DFT results

Compound & Symmetry & Case & Functional & Remark & Result \\
\hline
germanium-I & - & Pd_{Ge}, charge state q = 0 & DFT-r2SCAN & rough, as its electronic state depends on the k-points; rough, as its distortion may be an artifact of one k-point & displacement of Pd from the lattice site 0.13 Å \\
nickel monoaluminide & Pm3̄m, No. 221 & freestanding 0.61-nm-thick (110)-oriented thin film, 3 layers of atoms, upper face decorated with ordered nitrogen adatoms at an areal density of 8.6 nm⁻² & PBEsol on rescaled r²SCAN geometries & - & density of states at the Fermi level (per atom of the conductor) 0.597 states/(eV atom) \\
amorphous SiO₂ surface bearing 4.1 OH groups per nm² & - & reaction O-[C3H9Si]* + Mo(NMe2)4 → O-Mo(NMe2)3* + [C3H9Si]NMe2 (Mo(NMe2)4 = tetrakis(dimethylamido)molybdenum) at a full inhibitor layer of (dimethylamino)trimethylsilane (bound by SiMe3(NMe2) + H* → SiC3H9* + C2H7N; 2.8 per nm²), 1.45 nm² surface unit cell & ωB97M-V//r²SCAN+rVV10 & not checked against measurements; one patch of a glass that a learned potential made; the slab has a lower form & transition-state energy (relative to the separated reactants) 1.89 eV; activation barrier (from the adsorbed state) 2.52 eV; reaction energy (from the separated reactants to the separated products) 0.02 eV \\
clean (001) surface of C54-TiSi₂ & - & reaction Ru(dmbd)(CO)3 → C9H9O3Ru* + H* (by C-H scission; Ru(dmbd)(CO)3 = tricarbonyl(2,3-dimethylbutadiene)ruthenium), 1.57 nm² surface unit cell & optB88-vdW//r²SCAN+rVV10 & not checked against measurements; other bonds change too; the slab has a lower form & reaction energy (from the separated reactants to the adsorbed products) -2.12 eV \\